First-principles data

Within r²SCAN shifted to the HSE06 gap, Sr3Ir2O7 (P2/c) is found to have a refractive index at long wavelengths of 3.69, an electronic permittivity of 13.6, a birefringence at long wavelengths of 1.440, a birefringence at 589 nm of 1.890, an onset of direct absorption at 1 per μm of 1.44 eV and a calculated onset above band gap of 0.09 eV.